Computed values

| formula | system | theory | remark | stable charge state at the a-Al2O3 VBM [e] | thermodynamically stable charge state for E_F at the a-Al2O3 CBM [e] |
|---|---|---|---|---|---|
| V_O near the a-Al2O3/a-SiO2 interface | a-SiO2 side, 0.1 Å from interface 2, local coordination 1 Al + 1 Si | TASK | one site in one model; shallow levels aren't counted; a nearby site is lower; a lower state of another sort isn't counted; includes a wider rearrangement of the stack | 2 | 0.00 |